- PdAu2Ag5 (Pbam), neutral gold monovacancy (V_Au), 32-atom cell: HSE06 hybrid DFT density of states within about 0.4 eV of the Fermi energy 0.237 states/eV per atom
- SrGeN2 (001) surface (P2_1/c), 7.9 Å film: optB88-vdW (remark: doubtful: it includes the strain energy of another functional's geometry) γ_surf 1.34 J/m²
- MgSn4Te5 (C2/m), neutral tellurium monovacancy (V_Te) (site 2 of 3), 30-atom cell, from the pure elements: DFT (PBEsol) energy of formation 2.04 eV
- LaAu2GaSn (100) surface (P4/nmm), 6.8 Å film: DFT (PBEsol) density of states within about 0.2 eV of the Fermi energy 0.673 states/eV per atom
- ordered ScSe0.8S0.2 (Immm), neutral selenium monovacancy (V_Se) (site 2 of 2), 30-atom cell, from the pure elements: r2SCAN meta-GGA energy of formation 3.97 eV
- ordered Hg0.5Zn0.5Te (100) surface (Pna2_1), 7.7 Å film: HSE06 hybrid DFT average nearest-neighbor distance ⟨d_NN⟩ 2.643 Å, film thickness measured between the outermost atomic centers 5.758 Å, shortest interatomic distance 2.551 Å
- Ca2AgSi3 (Fmmm), arsenic-on-silicon substitution (As_Si) (site 2 of 2), 1 in 12: r2SCAN meta-GGA substitution energy E_sub -0.30 eV
- W2CoPt (100) surface (I4/mmm), 7.5 Å film: BLYP density of states within about 0.2 eV of the Fermi energy 0.949 states/eV per atom
- ordered InAs0.4Sb0.6 (010) surface (Cm), 4.5 Å film: EV93 valence band maximum below the vacuum level 4.60 eV
- wurtz-stannite Ag2CdGeS4, chlorine-on-sulfur substitution (Cl_S) (site 1 of 3), 1 in 16: HSE06 hybrid DFT theoretical HOMO-LUMO energy gap ΔE_HL 0.000 eV
- ordered MoSe0.5Te1.5 (P1), phosphorus-on-selenium substitution (P_Se) (site 1 of 2), 1 in 4: HSE06 hybrid DFT (remark: doubtful: it includes the strain energy of another functional's geometry) substitution energy E_sub 1.24 eV
- Nb6VPd (I4/mmm), copper-on-palladium substitution (Cu_Pd), 1 in 4: r2SCAN meta-GGA density of states within about 0.4 eV of the Fermi energy 1.015 states/eV per atom
- beta′-Mg9Si5, aluminum-on-magnesium substitution (Al_Mg) (11-fold site), 1 in 18: HSE06 hybrid DFT substitution energy E_sub 0.97 eV
- Co3Pt2Ni4, film, in (100) orientation,, about 11 Å thick (on the ordered crystal's own axes), with Fe for the outermost Ni: HSE06 hybrid DFT density of states within about 0.2 eV of the Fermi energy 0.232 states/eV per atom, electron spin polarization in an energy window around E_F -13.67 %, largest local magnetic moment (spin contribution) 3.533 μB
- chalcopyrite CdSiAs2 (I-42d): DFT (PBEsol) atomic volume 23.8 Å3/atom
- Sn3PtS4Se4 (Pm), bismuth-on-tin substitution (Bi_Sn) (next to 3 S and 3 Se), 1 in 6: HSE06+D3(BJ) theoretical width of the largest electronic gap close to E_F 0.306 eV, theoretical HOMO-LUMO energy gap ΔE_HL 0.000 eV